Task: estimate the transition-state theory on HSE06-D3(BJ)//r²SCAN+rVV10 result for the reaction O-H* + HfCl4 → O-HfCl3* + HCl at a full inhibitor layer of 2,2,6,6-tetramethyl-3,5-heptanedione (enol) (bound by Hthd + OH* → C11H19O2* + H2O; 1.4 per nm²) on amorphous SiO2 with 4.1 OH per 100 Å² of surface (1.45 nm² cell, gas at 10 Pa) (remark: not checked against measurements; a higher saddle may lie on the way; an unconfirmed saddle; one patch of a glass that a learned potential made; the reference layer relaxed to a lower form; the slab has a lower form; with estimated vibrations).
Answer: log10 of the net turnover frequency in s⁻¹ at 150 °C, neglecting competing reactions 3.5, log10 of the net turnover frequency in s⁻¹ at 250 °C, neglecting competing reactions 2.7 and log10 of the net turnover frequency in s⁻¹ at 350 °C, neglecting competing reactions 2.1